Simulation summary

## Si, Au–Sn defect pair (Au_Si–Sn_Si), charge 0, spin 1/2, about Cs symmetry, nucleus: Si with 4 Si at 2.32 to 2.36 Å, 4.7 Å from the atom with the most spin, mean of 2 alike
HSE06 hybrid DFT results
remark: the isotropic part lacks core polarization
²⁹Si HFC A_xx (principal value of smallest magnitude): -11.1 MHz
²⁹Si principal hyperfine coupling constant (intermediate in magnitude): -11.2 MHz
largest-magnitude principal value of the ²⁹Si hyperfine tensor: -19.6 MHz